First-principles data

| Crystal | Symmetry | Case | Functional | Remark | Result |
|---|---|---|---|---|---|
| Zr5TiV2C4N4 | P2/m | - | MACE-MPA-0 (machine-learned potential) | - | formation energy per atom -1.17 eV/atom |
| Bi2TeSe | P3m1 | - | r²SCAN+D4 | - | calculated widest band gap in the vicinity of the Fermi level 0.207 eV; calculated gap between the highest occupied and lowest unoccupied levels 0.207 eV |
| ScAlN2 | P4/mmm | neutral Sc monovacancy (V_Sc), 32-atom cell | PBE | doubtful: the moment doesn't fit the electron count, so bands are partly filled on this k-mesh | total spin moment m_s of the cell 0.526 μB; maximum atom-resolved spin moment 0.091 μB |
| Ta2O5 (0 1 0) surface | Cmmm | 13.0 Å film | PBE | doubtful: it includes the strain energy of another functional's geometry | E_surf 0.57 J m⁻² |
| orthorhombic LaScO3 (0 0 1) surface | Pnma | 11.3 Å film | PBE | - | IP 5.49 eV |
| W2GeSi3 (0 1 0) surface | Amm2 | 4.6 Å film | PBEsol | - | mean NN distance 2.552 Å; height difference between the highest and lowest nuclei in the film 3.098 Å; smallest interatomic separation 2.526 Å |
| Cd2SSe (11-20) surface | P3m1 | 6.3 Å film | r2SCAN | - | E_surf 0.39 J m⁻² |
| SnGeSe2 (1 1 0) surface | Cmc21 | 12.5 Å film | HSE06@PBE | - | calculated smallest valence-to-conduction band gap at the same k-point 1.560 eV |
| In2CTe (11-20) surface | R3m | 4.0 Å film | PBE+D4 | doubtful: it includes the strain energy of another functional's geometry | E_surf 0.58 J m⁻² |
| SrBiTe2F | - | 2D sheet | LDA | doubtful: the k-mesh, or the interpolation on it, may be too coarse | IP 5.34 eV |
| NiAs-type NiTe (11-20) surface | P63/mmc | 4.0 Å film | r2SCAN | - | E_surf 0.30 J m⁻² |
| InGaSbP | I212121 | - | PBEsol | doubtful: the gap is so narrow that the bands may be inverted | hole conductivity effective mass (directional harmonic mean) 0.060 mₑ |